{"compound": "CaY2Ag6", "space_group": "P6/mmm", "system": "(10-10) surface, 7.0 Å film", "method": "DFT (LDA)", "electron work function [eV]": 3.83}
{"compound": "Al4Np", "space_group": "Imma, no. 74", "system": "(1 0 0) facet, thickness t = 4.4 Å", "method": "SOGGA", "remark": "not the ground state", "electron work function [eV]": 3.67}
{"compound": "In4PdY5", "space_group": "P4/mmm, no. 123", "system": "(1 0 1) facet, thickness t = 13.8 Å", "method": "DFT-HSE06", "electron work function [eV]": 3.61}
{"compound": "PdMoTa2", "space_group": "P4/mmm, no. 123", "system": "(1 1 0) facet, thickness t = 11.4 Å", "method": "DFT-r2SCAN", "electron work function [eV]": 4.60}
{"compound": "HRhS2", "system": "As substituting for S (4-fold site) in a sheet, 1 in 16", "method": "LAK", "remark": "doubtful", "electron work function [eV]": 5.66}
{"compound": "WPd2Ag", "space_group": "P4/mmm", "system": "(110) surface, 7.9 Å film", "method": "DFT-PBEsol", "electron work function [eV]": 4.64}
{"compound": "NiPdCo4", "space_group": "P3m1, no. 156", "system": "(11-20) facet, thickness t = 7.6 Å", "method": "DFT-PBEsol", "electron work function [eV]": 4.59}
{"compound": "SnAg3", "system": "film with its surfaces parallel to the (100) planes, ~9 Å thick ({11-20} of the parent hexagonal lattice), outermost Ag replaced by Cu", "method": "DFT-PBEsol", "electron work function [eV]": 4.39}
{"compound": "AgW6", "space_group": "R-3, no. 148", "system": "(10-10) facet, thickness t = 10.3 Å", "method": "DFT-PBEsol", "electron work function [eV]": 4.75}
{"compound": "Au2Cu3", "system": "(001) film, about 15 Å thick, with Ag for the outermost Au", "method": "DFT-r2SCAN", "electron work function [eV]": 4.17}
{"compound": "GeSi3C", "space_group": "R-3m, no. 166", "system": "(11-20) facet, thickness t = 7.2 Å", "method": "mBEEF", "electron work function [eV]": 5.06}
{"compound": "RhCu3Ga3", "space_group": "P63/m", "system": "(0001) surface, 10.3 Å film", "method": "DFT-r2SCAN", "electron work function [eV]": 4.70}